{"formula": "water-solvated [NiI₂(H₂O)₄] complex", "case": "octahedral, triplet", "xc": "ωB97M-V/SMD//B3LYP-D4 with no outer waters", "HOMO energy [eV]": -8.664, "LUMO energy (may be a diffuse state) [eV]": 0.037, "continuum solvation energy [kJ/mol]": -111.9, "dipole moment [D]": 0.05}
{"formula": "[SiO(C₇H₄O₃)(OH)₂]²⁻ anion in water", "case": "tetrahedral, singlet, ligand bound by 1 phenolic O; ligand, in any protonation state: salicylate", "xc": "ωB97M-V/SMD//B3LYP-D4 with no outer waters", "HOMO energy [eV]": -8.636, "LUMO energy (may be a diffuse state) [eV]": 0.924, "continuum solvation energy [kJ/mol]": -824.2, "dipole moment (about the center of mass) [D]": 17.43}
{"formula": "water-solvated [TiCl(OH)₂(H₂O)₃] complex", "case": "octahedral, doublet", "xc": "ωB97M-V/SMD//B3LYP-D4 with no outer waters", "HOMO energy [eV]": -7.733, "LUMO energy (may be a diffuse state) [eV]": 0.526, "continuum solvation energy [kJ/mol]": -173.8, "dipole moment [D]": 10.17}
{"formula": "monocation [Sr(NH₂OH)(OH)(H₂O)₆]⁺ in water solution", "case": "dodecahedral, singlet, ligand bound by 1 amine N, protonated at O on N; ligand, in any protonation state: hydroxylamine", "xc": "ωB97M-V/SMD//B3LYP-D4 with no outer waters", "HOMO energy [eV]": -9.437, "LUMO energy (may be a diffuse state) [eV]": 0.335, "continuum solvation energy [kJ/mol]": -384.6, "dipole moment (about the center of mass) [D]": 16.50}
{"formula": "aqueous species CoBr(H₂O)₅²⁺", "case": "octahedral, singlet", "xc": "ωB97M-V/SMD//B3LYP-D4 with no outer waters", "remark": "a species may have a lower form", "HOMO energy [eV]": -10.354, "LUMO energy (may be a diffuse state) [eV]": -1.760, "continuum solvation energy [kJ/mol]": -977.2, "dipole moment (about the center of mass) [D]": 12.94}